Simulation summary

Task: estimate the HSE06-D3(BJ)//r2SCAN+rVV10 with a ωB97M-V cluster correction result for the reaction O-Al(NMe2)2* + NH3 → O-Al(NH2)(NMe2)* + HNMe2 (co-reactant's ligand exchange; following O-H* + Al(NMe2)3 → O-Al(NMe2)2* + HNMe2; the grafted Al is bonded to one O and one OH of the surface) on α-cristobalite SiO2(101) with 4.9 single silanols per nm² (1.63 nm² cell) (remark: r2SCAN+rVV10 missed its lab check on barriers; a higher saddle may lie on the way; the saddle covers only a later part of the step).
Answer: activation barrier (from the adsorbed state) 0.11 eV and transition-state energy (relative to the separated reactants) -0.83 eV

Q: What does ωB97M-V//r2SCAN+rVV10 with a CCSD(T) cluster correction give for the reaction GeH2* → Ge* + H2(g) (elimination from an adsorbed fragment; the group's H leaves with one of its own H atoms) bridging neighbouring atoms of two dimers in one row (Ge and Ge) on H/Ge(001)-(2×1), H-covered everywhere but the reaction site (surface cell area 2.56 nm²) (remark: not checked against measurements)?
A: The activation barrier is 1.78 eV and the reverse barrier (from the adsorbed products) is 1.22 eV.